With rVV10, we obtain for a neutral vanadium vacancy defect in VTe2H [R3m] (pure-element reservoirs, 28-atom supercell) (remark: doubtful) a formation energy of 3.00 eV.

With r2SCAN meta-GGA, we obtain for the U2O2Te (101) surface [I4/mmm] (d_slab = 11.1 Å) (remark: doubtful: it includes the strain energy of another functional's geometry) a surface energy of 0.88 J/m².